Simulation summary

formula  system  method  remark  result
W (110), bare  H2 adsorbed, 1.13 nm² cell  r2SCAN+rVV10  the adsorbed molecule has a nearly broken bond  Δμ per cell on adsorption (positive for positive end outward) 0.10 e Å; Δφ on adsorption -0.17 eV; vibrational zero-point term in the adsorption energy 0.08 eV; entropy change on adsorption (harmonic approximation, 250 °C, 1 bar) -110 J/(mol K)
NH₂/NH-terminated amorphous Si₃N₄ (4.3 NH₂/nm², 4.3 NH/nm²)  MoO2Br2 adsorbed, 1.16 nm² cell  r2SCAN+rVV10  one patch of a glass that a learned potential made; the slab has a lower form  Δμ per cell on adsorption (positive for positive end outward) -0.67 e Å; vibrational zero-point term in the adsorption energy 0.06 eV; entropy change on adsorption (harmonic approximation, 250 °C, 1 bar) -194 J/(mol K)